Ca4Zn3HgAs4 (P1, #1); LDA (remark: doubtful: it includes the strain energy of another functional's geometry); energy of mixing from CaZnAs and CaHgAs in the C2/m structure -5.860 meV/atom
Ca2ZnHgAs2 (Cm); N12; energy of mixing from CaZnAs and CaHgAs in the C2/m structure -11.06 meV/atom